Within ωB97X-D3(BJ), the transition state of the gas-phase reaction Ru(cyclo[CHCHCHCHN])(EtCp) + Si(NH2)4 → Ru(cyclo[CHCHCHCHN])(NHSi(NH2)3) + EtCpH (singlet path; second reactant: a molecular model of an amino group; surface modeled: silicon nitride; EtCpH: 1-ethylcyclopentadiene) (remark: another of the model's groups binds in the highest saddle, which may lie too low) is found to have a Ru-C distance (breaking bond) of 2.40 Å, a Ru-C Mayer bond order (breaking bond) of 0.84, a H-N distance (breaking bond) of 1.39 Å, a H-N Mayer bond order (breaking bond) of 0.30, a Ru-N distance (forming bond) of 2.12 Å and a Ru-N Mayer bond order (forming bond) of 0.54.

Within ωB97X-D3(BJ), the gas-phase protolysis Ru(CH2CHCH2)2(cod) + HCl → Ru(CH2CHCH2)(cod)Cl + CH3CHCH2 (cod: 1,5-cyclooctadiene) is found to have a Ru-C distance (reacting bond in the first reactant) of 2.17 Å, a Ru-C Mayer bond order (reacting bond in the first reactant) of 1.85, a Hirshfeld charge on the Ru in the first reactant of 0.40 e, a H-Cl distance (reacting bond in the second reactant) of 1.28 Å and a H-Cl Mayer bond order (reacting bond in the second reactant) of 0.99.

the product complex of the gas-phase protolysis Ru(CH3)Cp(CO)2 + CH3OH → Ru(CH3O)(CH3)(CO)2 + CpH (singlet) was studied in ωB97X-D3(BJ), where its Ru-C distance (bond that the reaction breaks) equals 2.49 Å, its Ru-C Mayer bond order (bond that the reaction breaks) equals 0.61, its H-O distance (bond that the reaction breaks) equals 4.68 Å, its H-O Mayer bond order (bond that the reaction breaks) equals 0.00, its Ru-O distance (bond that the reaction forms) equals 1.93 Å and its Ru-O Mayer bond order (bond that the reaction forms) equals 0.61.